With LDA, we obtain for TiCo3Al2 in P4/mmm, tetragonal a mean density of states in a window of roughly ±0.2 eV centred on E_F of 0.713 states/eV per atom and a maximum local spin moment of 0.000 μ_B.
Calculations on Y2HfNbSi2 in P-4m2, tetragonal with OFR2 yield a volume per atom of 21.2 A^3/atom.
Calculations on ordered Zn2Sn0.25Ge0.75O4 in Cm, monoclinic with HSE06 yield an E_form of -1.55 eV/atom.
Calculations on ordered Ga0.25Al0.75As0.75Sb0.25 in R3m, rhombohedral with DD-PBE0 yield a calculated E_g of 1.12 eV.
With PBEsol, we obtain for Pb3S2Se in C2/c (-2.4% biaxial strain in the (001) plane) a frequency of the lowest Γ-point optical mode (negative values denote imaginary frequencies) of 43.83 cm-1.
With WC, we obtain for CsKPdI4 in Pmmm, orthorhombic an electron band mass of 0.79 m_e.
Calculations on TiZnAl in P-6m2, hexagonal (fixed TiZnGa cell) with PBEsol yield a mean density of states in a window of roughly ±0.2 eV centred on E_F of 0.446 states/eV per atom, an average Fermi velocity of 3.579 10⁵ m/s, a direction-averaged Drude plasma frequency of 3.341 eV, an ab-plane unscreened plasma frequency of 2.125 eV, an intraband plasma frequency ω_p (E ∥ c) of 4.946 eV and an orientationally averaged ρλ figure of merit of 17.67 10⁻¹⁶ Ω m².
Calculations on CuAsS in Pnma, orthorhombic (fixed AgAsS cell) with PBEsol yield a mean NN distance of 2.333 Å and a Cu-site bond length averaged over the 4 nearest neighbours of 2.477 Å.
Calculations on ordered GdCoSi2.5Ge0.5 in Amm2, orthorhombic with PBEsol yield an E_form of -0.76 eV/atom.
With r2SCAN, we obtain for ZnIn2SnN4 in I-42m an E_form of -0.07 eV/atom.
With HSE06, we obtain for Pb4SnTe5 in R-3m, rhombohedral a volume per atom of 34.1 A^3/atom.
With PBEsol, we obtain for Cd3PBr2Cl in Pm, monoclinic a calculated E_g (direct) of 1.151 eV.
With r2SCAN, we obtain for ScCuSi in P63/mmc (+1.6% biaxial strain in the (0001) plane) a frequency of the lowest Γ-point optical mode (negative values denote imaginary frequencies) of -165.0 cm-1.
Calculations on argyrodite Li6PO5Br with AFQMC yield an E_coh per atom of 4.566 eV/atom.
With TM, we obtain for ordered AlP0.5As0.5 in Pmc21, orthorhombic (external pressure of 2 GPa) a volume per atom of 20.9 A^3/atom.
Calculations on LiBaP in P-6m2, hexagonal with HSE06@PBE yield a calculated E_g (direct) of 1.366 eV.
Calculations on La3ScSe4O4 in C2, monoclinic with PBEsol yield a volume per atom of 19.0 A^3/atom.
With TM, we obtain for AlPS2Se2 in C2, monoclinic an electron band mass of 0.62 m_e.
With PET-MAD-S 1.6 (machine-learned potential), we obtain for Mg2Cu6C in Fm-3m, cubic an incompressibility of 118 GPa.
Calculations on AlRh6Si4 in P-6m2, hexagonal with r2SCAN yield a mean density of states in a window of roughly ±0.4 eV centred on E_F of 0.370 states/eV per atom.
Calculations on Cs2KMoBr3F3 in Fmm2, orthorhombic with HSEsol (remark: doubtful) yield an electron band mass of 1.00 m_e.
Calculations on YCo2Si2 in I4/mmm, tetragonal (fixed YAu2Si2 cell) with r2SCAN yield a mean NN distance of 2.544 Å and a Co-site bond length averaged over the 4 nearest neighbours of 2.350 Å.
With vdW-DF, we obtain for BaSbAs in Amm2 (at 1.5 GPa) a volume per atom of 34.0 A^3/atom.
With HSE06, we obtain for CrSbF6 in R-3 a frequency of the lowest Γ-point optical mode (negative values denote imaginary frequencies) of 58.11 cm-1.